compound & symmetry & system & method & result \\
\hline
Fe4CoAl5 & P4/mmm & - & r2SCAN, from the Fermi surface & average plasma frequency 2.78 eV \\
BiAsTe$_3$ & #11 & Co-for-As substitution (Co$_{\mathrm{As}}$) & r2SCAN+rVV10, against HSE06's band edges & acceptor level above the VBM 0.57 eV; depth of the defect's deepest level from the nearer band edge 0.30 eV \\
Nb$_2$PdSn (1 1 2) & #71 & - & the study of adsorption in BEEF-vdW (on RPBE's structures) & BEEF-vdW error estimate for E$_{ads}$(C) 0.33 eV; Bayesian error estimate for the CH$_3$ adsorption energy (BEEF-vdW) 0.12 eV; BEEF-vdW ensemble uncertainty in the adsorption energy difference between C and CH$_3$ 0.37 eV \\
Be$_2$SnSiAs$_4$ & #82 & - & r2SCAN+rVV10 & formation energy from the elements -0.26 eV/atom \\
ordered Ba$_{0.5}$Ca$_{0.5}$O & #141 & - & r2SCAN & formation energy from the elements -2.87 eV/atom \\
pyrochlore Lu2V2O7 & Fd-3m & - & r2SCAN+U+rVV10 & theoretical density 7.77 g cm⁻³; energy relative to competing phases 25 meV/atom \\
ThHf$_4$C$_5$ & #166 & - & r2SCAN & theoretical density 12.23 g cm⁻³; energy relative to competing phases 106 meV/atom; atomization energy per atom 7.79 eV/atom; density of states at the Fermi energy 0.16 per eV per atom \\
Ba$_3$(BO$_3$)$_2$ & #167 & - & r2SCAN & volume per atom 16.1 Å³/atom \\